{"compound": "monoclinic YOBr", "space_group": "#12", "method": "hybrid DFT (HSE06)", "calculated Eg [eV]": 5.56}
{"compound": "rhombohedral BeNa4As2", "space_group": "#166", "method": "hybrid DFT (HSE06)", "calculated Eg [eV]": 1.29}
{"compound": "tetragonal ScOBr", "space_group": "#129", "method": "hybrid DFT (HSE06)", "calculated Eg [eV]": 4.89}
{"compound": "rhombohedral InNaSe2", "space_group": "#166", "method": "hybrid DFT (HSE06)", "calculated Eg [eV]": 1.84}
{"compound": "orthorhombic Pt3Sc2Si2", "space_group": "#55", "method": "DFT-PBEsol", "calculated Eg [eV]": 0.00}
{"compound": "cubic Hg3MgTe4", "space_group": "#215", "method": "hybrid DFT (HSE06)", "calculated Eg [eV]": 0.77}
{"compound": "orthorhombic PbCs2O3", "space_group": "#63", "method": "hybrid DFT (HSE06)", "calculated Eg [eV]": 2.92}
{"compound": "K2TiF6", "space_group": "P-3m1", "method": "hybrid DFT (HSE06)", "calculated Eg [eV]": 7.14}
{"compound": "antiperovskite Sc3InN", "space_group": "Pm-3m", "method": "DFT (r2SCAN)", "calculated Eg [eV]": 0.00}
{"compound": "cubic AlZrAu2", "space_group": "#225", "method": "DFT (r2SCAN)", "calculated Eg [eV]": 0.00}
{"compound": "Sr2AlNbO6", "space_group": "Fm-3m", "method": "hybrid DFT (HSE06)", "calculated Eg [eV]": 4.51}
{"compound": "Li2CdZnP2", "space_group": "R3m", "method": "DFT (r2SCAN)", "calculated Eg [eV]": 1.43}